First-principles data

DD-PBE0 on HSE06 geometries predicts that Be on Hf's site in monoclinic HfO2 (P21/c) (charge -1, spin 1/2, about C1 symmetry, nucleus: Be with 3 O at 1.53 to 1.57 Å and 1 Hf at 2.59 Å, part of the defect, 3.21 Å from the atom with the most spin) (remark: this charge is never the stable one) has an isotropic ⁹Be HFCC a$_{iso}$ of 0.14 MHz, a dipolar hyperfine coupling constant T of ⁹Be (A∥ = a$_{iso}$ + 2T) of -0.27 MHz, an e²qQ/h (⁹Be) of 2.03 MHz and an integrated spin magnetization in the atom's Voronoi volume of 0.000 electrons.
rev-vdW-DF2 predicts that the transition state for F diffusion into Si-terminated NiSi$_{2}$(111) (F overlayer of 5.9 nm⁻² (3/cell), least-bound adatom between its lowest-energy sites at depth ≤ 2.58 Å and at 2.58–5.16 Å, the rest remaining on the surface) (remark: a whole plane shifted sideways, so it may depend on the slab's size) has a maximum host-atom displacement induced by all F atoms in the cell of 0.56 Å and an elastic energy stored in the cell's host lattice by all its fluorine atoms of 2.43 eV.
r2SCAN meta-GGA gives aluminum-doped diamond (Fd-3m, 1.56% of C sites substituted, 2.8×10²¹ cm⁻³) (neutral dopants in a periodic supercell, undoped r2SCAN lattice parameters, without SOC) (remark: not checked against measurements; its carriers are neither clearly free nor bound) a doping-induced energy shift of the lowest sublevel of the split minority-spin conduction band minimum of 0.030 eV, a minority-spin CB edge spectral weight in the lowest split component of 45 %, a ΔE on doping, 2nd-lowest split CBM level (minority spin) of 0.129 eV and a minority-spin spectral weight of the second-lowest level of the split conduction band edge of 48 %.
ωB97X-D3(BJ) gives the gas-phase protonolysis MoO$_{2}$I$_{2}$ + HN(CH$_{3}$)$_{2}$ → MoO$_{2}$(N(CH$_{3}$)$_{2}$)I + HI a change in entropy from reactants to products at 298 K and 1 bar of -17.6 J/(mol K) and a zero-point energy correction to the reaction enthalpy of -14.3 kJ mol⁻¹.
r2SCAN meta-GGA gives Fe on Ga's site next to Si on Ga's site in wurtzite GaN (P63mc) (charge 0, C1 symmetry, local vibrational mode: the 2nd highest of 8, mainly a stretch of N-Si) (remark: may lie within the host's longitudinal optical band) a harmonic vibrational wavenumber of 768 cm⁻¹, a harmonic vibrational frequency with silicon-30 substituted for the defect's silicon-28 atom of 762 cm⁻¹ and a harmonic LVM frequency for ¹⁵N instead of ¹⁴N at one nitrogen located 1.79 Å from the defect silicon of 753 cm⁻¹.
HSE06 hybrid DFT gives a Si vacancy with added 2 H near the interface of Si3N4 on Si(001) (1.2 Å into the Si from interface 1) (remark: one site in one model) a net spin magnetic moment in charge state +2 of 0.00 μB.
LAK on r²SCAN geometries gives a Ga atom (bonded to 4 O; 3.22 Å from the defect) at an O vacancy with one H 2.7 Å away (charge -1; as H on metal; the missing O was bonded to 2 In and 1 Zn; the metals nearest to the vacant site are Zn at 1.7 Å, In at 1.7 Å, In at 2.3 Å, Zn at 3.2 Å and In at 3.3 Å) in InGaZnO$_{4}$ (amorphous, low density, 5.53 g/cm³) (remark: such values missed their lab check; a learned potential made the glass; metals trap two of the electrons, and in HSE06 such forms are almost never as stable as charge +1; the sign means little, as η is near 1) a ⁷¹Ga quadrupole coupling C_Q (eQV_zz/h) of 16.0 MHz.
rev-vdW-DF2 predicts that the reaction SiCl3CH2CHCH2* → CH2CHCH2* + SiCl3* on Ni/Si-terminated NiSi(010) (axes b < a < c) (remark: not checked against measurements) has a reaction energy at infinite separation of the adsorbed species of -0.22 eV.
DD-r²SCAN predicts that a vacancy–silicon defect pair (V$_\text{O}$–Si$_\text{Hf}$) in HfO$_{4}$Zr (#7) (O site, CN = 2 Hf + 2 Zr, ⟨d⟩ = 2.19 Å, M = 1 μB (q = +1) and 0 μB (q = 0), metastable geometry for q = 0) (remark: one charge is never the lowest (negative U); the host also self-traps holes; such values missed their lab check) has a vertical emission energy for radiative hole capture at charge state 0 of 3.70 eV and a vertical hole photoionization energy of the defect in charge state +1 of 5.49 eV.
r2SCAN meta-GGA predicts that a nitrogen dopant on a sulfur site in 2H-MoS$_{2}$ (#194) (total magnetic moment 1 μB for q = 0 and 0 μB for q = -1) (remark: depends on the cell's size; from an extrapolated curve; such barriers missed their lab check, and real ones can be far lower) has a classical hole-capture energy barrier from the crossing of the configuration-coordinate curves, initial charge -1 of 0.29 eV.
DD-r²SCAN predicts that C on Si's site next to interstitial N in diamond cubic Si (Fd-3m) (net spin 1 μB at charge 0 and 0 μB at charge -1) (remark: such barriers missed their lab check, and real ones can be far lower) has a classical electron capture barrier at charge 0 from the configuration coordinate diagram of 0.00 eV, a Marcus activation energy for electron capture by the defect in charge state 0 of 0.00 eV and a ΔE$_{b}$ for h⁺ capture (Marcus), initial charge state -1 of 1.05 eV.
B3LYP-D4/C-PCM predicts that the first transition state in the aqueous cleavage of the Ge-O bond of Ge(SiH3)3-OH (a cluster model of SiGe) by OH⁻ (3 further explicit waters, etchant at 1 mol/L, associative path; at this point: Ge-O forms and H transfer) has an internuclear distance of the scissile Ge–O bond to the leaving group of 1.886 Å, a magnitude of the imaginary vibrational frequency of 680 cm⁻¹, a d(Ge–O) of the forming bond of 2.730 Å and an angle of the bond being formed to the leaving-group bond of 178 deg.
PBEsol on rescaled r²SCAN geometries gives a freestanding (110) thin film (t = 0.85 nm) of AlOs (#221) (4-layer slab) (remark: this method missed its lab check on elements' work functions) a workfunction ϕ of 4.95 eV.
r2SCAN meta-GGA predicts that a beryllium dopant on an indium site in zinc-blende InP (#216) (in the q = -1 charge state) (remark: such values missed their lab check, which had only other elements; one k-point can split like atoms by about 0.3 eV) has a P 2p ΔBE (initial state, defective minus perfect crystal, 4-atom average at 2.2 Å from the defect center) of -0.40 eV, an In 3d ΔBE (initial state, defective minus perfect crystal, 11-atom average at 4.1 Å from the defect center) of -0.24 eV and a P 2p ΔBE (initial state, defective minus perfect crystal, 4-atom average at 4.9 Å from the defect center) of -0.26 eV.
optB86b-vdW on r²SCAN geometries predicts that Re on Si's site in TiSi (Pnma) (remark: not checked against measurements) has a Re impurity formation energy, referenced to bulk Re and bulk Si of 2.40 eV.
HSE06-D3(BJ)//r²SCAN+rVV10 with a CCSD(T) cluster correction predicts that the reaction O-H* + O-Cu(dmap)* → (O)2Cu* + Hdmap (later ligand exchange; following O-H* + Cu(dmap)2 → O-Cu(dmap)* + Hdmap; the grafted Cu is bonded to one O of the surface; dmap = 1-dimethylamino-2-propoxo) on amorphous SiO$_{2}$ surface with an OH density of 4.1 nm⁻² (periodic surface cell, 1.45 nm²) (remark: not checked against measurements; may be largely strain; one patch of a glass that a learned potential made) has an E$_{rxn}$, adsorbed final state, no desorption of -0.32 eV.